Calculated properties

We ran r²SCANh on HfPb2O6 in P-31m and found that its calculated VBM–CBM gap is 2.35 eV. We ran r²SCAN on hexagonal ordered Hf$_{1.5}$Zr$_{0.5}$CN in P$\bar{6}$m2 and found that its intrinsic resistivity at 300 K is 33.5 uOhm cm.